Computed values

When NaZnBi₆ (space group C2/m) is calculated with r²SCAN, the density is 8.48 g/cc, the formation energy with respect to competing phases is 18 meV atom⁻¹, the cohesive energy is 2.12 eV per atom and the electronic DOS g(EF) is 0.12 per eV per atom.